Computed values

Ag replacing Mo (Ag<sub>Mo</sub>) in scheelite-type barium molybdate (1-in-4 replacement) was studied in HSE06, where its computed largest spacing between adjacent energy levels near the Fermi level equals 1.609 eV, its computed E<sub>gap</sub> (HOMO-LUMO) equals 1.609 eV, its total spin moment per cell equals 3 Bohr magnetons and its highest spin moment of any atom equals 0.807 Bohr magnetons. When undoped BaMoO4 (scheelite, I41/a) is measured, the optical gap is 4.5 eV (powder, ball-milled 5 h at 500 rpm, crystallite size 24 nm, UV-Vis absorption).